Simulation summary

With vdW-DF-cx, we obtain for Hf7ZrC2N2 (space group C2) (remark: doubtful: it includes the strain energy of another functional's geometry) a Zr4CN–Hf4CN mixing energy (I-4m2 endmembers as reference) of -2.919 meV atom⁻¹.